First-principles data

Compound; Theory; Remark; dTS(C-H), breaking bond [angstrom]; Absolute value of the transition-state imaginary frequency, frozen slab [1/cm]; net atomic Bader charges summed over the adsorbate in the transition state [e]; ZPE(TS) − ZPE(reactant state) [eV]
reaction Ru(CH3)Cp(CO)2* → Ru(CH2)Cp(CO)2* + H* on Ru(0001); rev-vdW-DF2; it probably has a faster way to split; 1.46; 675; -0.87; -0.14